Calculated properties

low-density a-InGaZnO4 model with ρ = 5.53 g·cm⁻³, Zn atom (bonded to 5 O; 2.32 Å from the defect) at an O vacancy (charge +2; the missing O was bonded to 3 Ga and 1 Zn; nearest metals Ga at 2.1 Å, Zn at 2.3 Å, Ga at 2.4 Å, Ga at 2.4 Å and Ga at 3.1 Å)
functional: LAK on r²SCAN geometries
remark: such values missed their lab check; a learned potential made the glass; the sign means little, as η is near 1
quadrupole coupling C_Q of ⁶⁷Zn: 27.5 MHz

quartz (silica) (space group #154), As dopant on a Si site (AsSi)
functional: r²SCAN with HSE06 band edges
remark: a charge may not be stable; the host's gap may be too narrow; this method missed its lab check
transition level above valence band (+1/0): 4.24 eV
transition level below conduction band (+1/0): 3.56 eV
transition level above valence band (0/-1): 4.39 eV
transition level below conduction band (0/-1): 3.40 eV